Computed values

According to r2SCAN, cubic PbSn$_3$Te$_4$ (Pm-3m) has a formation energy of -0.32 eV/atom. According to r2SCAN, ZrRhAl (P-62m) has a formation energy of -0.93 eV/atom. At the LDA level, orthorhombic OsCaN$_3$ (Cmcm) (remark: doubtful: it includes the strain energy of another functional's geometry) shows a formation energy of -0.38 eV/atom. According to PBEsol, orthorhombic NiPt$_2$Fe$_3$Mn$_2$ (Pmm2) (remark: not the ground state; doubtful: it relaxed to a cell whose proportions differ from the given one's by over 8%) has a formation energy of -0.02 eV/atom. At the vdW-DF2 level, trigonal Pt$_2$Sn$_2$TiSe$_{10}$ (P3m1) shows a formation energy of -0.44 eV/atom. According to PBEsol, In5BP3Sb3 (P3m1) has a formation energy of 0.16 eV/atom. According to rev-vdW-DF2, trigonal Mn$_2$GeCl$_6$ (P-31m) has a formation energy of -1.09 eV/atom. At the HSE06 level, Mg2CoAl (P63/mmc) (remark: doubtful: it includes the strain energy of another functional's geometry) shows a formation energy of 0.08 eV/atom. According to PET-OMat-S (machine-learned potential), orthorhombic SnMgPAs (I2$_1$2$_1$2$_1$) has a formation energy of -0.31 eV/atom. According to PBEsol, trigonal ZnSnMgSe$_3$ (P3m1) has a formation energy of -0.67 eV/atom. According to HSE06, rhombohedral In$_4$NAs$_2$Sb (R3m) (remark: doubtful: it includes the strain energy of another functional's geometry) has a formation energy of 0.00 eV/atom. According to r2SCAN, SrGa2PtO6 (R-3) has a formation energy of -1.95 eV/atom. At the HSE06 level, hexagonal Nb$_2$Pb$_4$O$_9$ (P6$_3$/m) shows a formation energy of -1.89 eV/atom. According to r2SCAN, trigonal LuYN$_2$ (P-3m1) has a formation energy of -2.06 eV/atom. At the WC level, MgCuO2 (Cmme) (remark: doubtful: it includes the strain energy of another functional's geometry) shows a formation energy of -1.82 eV/atom. At the r2SCAN level, tetragonal Ti$_3$ScP$_2$ (I4mm) shows a formation energy of -1.18 eV/atom. At the PBEsol level, cubic NbSrF$_6$ (Fm-3m) shows a formation energy of -3.33 eV/atom. According to r2SCAN, monoclinic SnCo$_4$Sc$_8$Sb$_3$ (Cm) has a formation energy of -0.58 eV/atom. At the r2SCAN level, Ag2CuSn (P4/mmm) shows a formation energy of 0.11 eV/atom. According to vdW-DF, tetragonal MnPdSrGe$_2$ (I-4m2) (remark: doubtful: it includes the strain energy of another functional's geometry) has a formation energy of -0.47 eV/atom. According to r2SCAN, Ca2LaSbO6 (P21/c) has a formation energy of -2.92 eV/atom. According to HSE06, hexagonal ZrHfSbP (P-6m2) has a formation energy of -1.23 eV/atom. At the PBEsol level, monoclinic Al$_6$AsN$_5$ (Cm) shows a formation energy of -1.12 eV/atom. At the r2SCAN level, scheelite-type lutetium vanadate shows a formation energy of -3.26 eV/atom.